Computed values

compound	system	method	remark	result
(0001) surface of β-Si$_{3}$N$_{4}$ bearing 6.0 Si-H and 6.0 NH per nm²	recoil ejection of SiH from the surface, kick along the outward normal to the group SiH as a whole, which has 3 Si-N bonds to the surface and whose Si lies 1.16 Å below the highest atom, 1.50 nm² cell at 0 K, one trajectory after a recoil of 19.9 eV, the departing fragment being the kicked atoms with any ligands that hung on them, less any that have broken away	r²SCAN molecular dynamics	may be off, as the trajectory didn't conserve energy well	Δz(t = 4.74 fs) of the outgoing fragment 0.53 Å; Δz(t = 9.6 fs) of the outgoing fragment 1.02 Å; Δz(t = 15.49 fs) of the outgoing fragment 1.52 Å; Δz(t = 23.19 fs) of the outgoing fragment 2.03 Å; Δz(t = 34.41 fs) of the outgoing fragment 2.51 Å; Δz(t = 196.7 fs) of the outgoing fragment 3.00 Å
initially bare amorphous HfO2, then modified (O replaced by 2 Cl: 7.5 per nm²)	recoil ejection of HfCl3 from the surface, kick along the outward normal to the group HfCl3 as a whole, which has 3 Hf-Cl bonds to the surface and whose Hf lies 1.39 Å below the highest atom, 1.19 nm² cell at 0 K, one trajectory after a recoil of 4.456 eV, the departing fragment being the kicked atoms with any ligands that hung on them, less any that have broken away	r²SCAN molecular dynamics	a learned potential made the glass	Δz(t = 32.04 fs) of the outgoing fragment 0.55 Å; Δz(t = 62.04 fs) of the outgoing fragment 1.02 Å; Δz(t = 95.04 fs) of the outgoing fragment 1.51 Å; Δz(t = 134.04 fs) of the outgoing fragment 2.04 Å; Δz(t = 173.04 fs) of the outgoing fragment 2.51 Å; Δz(t = 218.04 fs) of the outgoing fragment 3.02 Å